Computed values

Crystal, Space group, System, Method, Remark, Cell volume per atom [Å³ per atom]
ordered W0.5Mo0.5S2, "P-6m2, no. 187", -, PBE+D3(BJ), -, 17.3
La2FeAlO6, R-3, -1.5% biaxial strain in the (0001) plane, PBE, not the ground state, 11.6
InGaPAs, R3m, +0.75% biaxial strain in the (0001) plane, MACE-MPA-0 (machine-learned potential), -, 25.5
Hf5NbN6, P-3m1, -, SCAN, -, 11.2